1. a-InGaZnO4 at a low density of 5.24 g/cm³, Ga atom (bonded to 4 O; 3.12 Å from the defect) at interstitial H (charge -1; as H on metal; nearest metals Ga at 1.6 Å, In at 2.0 Å, Ga at 2.9 Å, Ga at 3.1 Å and Ga at 3.1 Å): HSE06 on r²SCAN geometries (remark: such values missed their lab check; a learned potential made the glass; usually not the lowest form at this charge) ⁷¹Ga quadrupole coupling C_Q (eQV_zz/h) -12.1 MHz